When alpha-elemental terbium is calculated with vdW-DF-cx (remark: 4f moments left out), the spin moment of Tb is 0.00 μB. In the lab, Tb (P63/mmc) shows an ordered moment of 9.5 μB (hcp, for Tb, neutron diffraction).